Simulation summary

## KAgF2 in P63/mmc
PET-MAD-S 1.6 (machine-learned potential) results
cell volume per atom: 16.5 A^3/atom

## ordered Ta0.5Nb0.5Ru in P4/mmm, no. 123
rSCAN results
cell volume per atom: 15.9 A^3/atom